{"formula": "unsupported 6-cation-layer (100) slab cleaved from ferroelectric o-Hf0.5Zr0.5O2 (Pca21)", "case": "polar axis c, Hf and Zr in alternate planes, with 1 × (O replaced by 2 F) on each face per 26 Å² cell", "xc": "r2SCAN+rVV10", "remark": "not checked against measurements; the bare film is only metastable", "energy change from the bare film (per O replaced by 2 F, taking up HF and giving off H2O, negative if favorable) [eV]": -2.772, "change in ionisation energy from the bare film (from the bulk band edge, mean of both faces) [eV]": 0.34}